aluminum nitride (AlN) (P63mc), ordered substitutional alloy with C occupying 1/8 of the N sites, wurtzite structure, neutral Al8N7C cell of symmetry Cm, in tension along [0001], other stresses relaxed by r2SCAN (remark: not checked against measurements; the pure host may fail in another way; the functionals may not fail in the same way; the cell distorts with no load, and only one orientation of that was followed; earlier instabilities weren't tested) -> relative change in ideal tensile strength (ITS) compared with the undoped material -81.4 %